Within DFT (PBEsol), the Σ13 (320)[001] symmetric tilt grain boundary in fcc Cu (0 K tensile test along the boundary normal without Poisson contraction, 50-site bicrystal, smallest width 3.6 Å, boundary separation 13 Å, cutoff energy 450 eV, strain referenced to the pristine bicrystal length, tensile positive) (remark: not fully relaxed) is found to have a normal stress at 18.75% elongation of 13.6 GPa, a normal stress at 19.5% elongation of 14.1 GPa and a normal stress at 21% elongation of 14.0 GPa.